unsupported 8-cation-layer (101) slab cleaved from ferroelectric o-ZrO₂ (Pca21), polarization along c, 1 F⁻ adsorbed on the positive surface and 1 H⁺ on the negative surface per 37 Å² cell
functional: HSE06 on r²SCAN+rVV10 geometries
remark: not checked against measurements; the bare film is only metastable; sensitive to the arrangement of H
shift in bulk-based ionization potential from the bare-slab value (averaged over both surfaces): -0.29 eV